Computed values

The (0001) face of Al₃Cu₂ in P3̄m1, #164 (terminated by Al over Cu) was studied in r2SCAN, where its mean in-plane tensile surface stress equals 1.4 N/m. The (001) surface of Zr(SO4)2 in Pnma (ending in half a plane of O over O, SO2, O, Zr, S, O, 2 O, 2 O, O, S, Zr, O, SO2, O and 2 O, from the bulk band edges) was studied in HSE06, where its IP equals 9.62 eV. Oxygen substituting for arsenic in As₄CdIn₄S in R3m, #160 (3a site, fractional coordinates 0, 0, 0.95, growth limit where the defect forms most readily) was studied in r2SCAN+rVV10 with HSE06 band edges, where its formation energy E_f of the defect with charge +1 for a Fermi level at the top of the valence band equals 0.95 eV and its formation energy E_f of the defect with charge 0 for a Fermi level at the top of the valence band equals 1.42 eV. Be on B's site next to Be on B's site in cubic BAs in F-43m was studied in HSE06, where its ε(0/−1) − Ev equals 0.14 eV, its Ec − ε(0/−1) equals 1.69 eV, its ε(−1/−2) − Ev equals 0.45 eV and its Ec − ε(−1/−2) equals 1.38 eV. Within r2SCAN, Ru at infinite dilution in rock salt CTi in Fm3̄m, #225 (remark: it replaces Ti) is found to have an enthalpy of dissolution per solute atom at saturation of 1.45 eV and a volume change of -1.5 Å³ per solute atom. Nitrogen substituting for tellurium in chalcopyrite AlLiTe₂ was studied in r2SCAN+rVV10 with HSE06 band edges (remark: further charges may be stable), where its ε(0/−1) − Ev equals 0.58 eV and its Ec − ε(0/−1) equals 2.50 eV. Within r2SCAN with HSE06 band edges, an aluminum monovacancy in Al₂O₉Y₄ in P2₁/c, #14 (atomic position 4e: 0.09, 0.68, 0.38) is found to have an ε(+3/+2) − Ev of 0.57 eV, an Ec − ε(+3/+2) of 5.56 eV, an ε(+2/+1) − Ev of 1.30 eV, an Ec − ε(+2/+1) of 4.82 eV, an ε(+1/0) − Ev of 1.72 eV and an Ec − ε(+1/0) of 4.41 eV. Within r2SCAN, the (103) face of Ni₂P₂Zr in I4/mmm, #139 (terminated by Ni over P) is found to have a mean in-plane tensile surface stress of 3.3 N/m.